First-principles data

PBEsol predicts that tetragonal MnSb2 (manganese diantimonide) in I4/mcm has a bulk modulus of 71 GPa.

r2SCAN+rVV10 gives CoRhSi4 in P4/mmm a density of states N(E) averaged over approximately EF ± 0.4 eV of 0.247 states/eV per atom.

HSE06 gives orthorhombic Ag1 Pd1 Pt1 Zn1 in Pmmm a bulk modulus of 153 GPa.

PET-OMAD-S (machine-learned potential) gives tetragonal Ca1 Sn1 Zn1 in P4/nmm (remark: without LO-TO splitting) an ω_max(Γ) of 193 cm-1.